DFT results

| Formula | Space group | Method | Ionization potential [eV] |
|---|---|---|---|
| BaMg₂Bi₂(103) | I4/mmm | r2SCAN+rVV10 | 3.83 |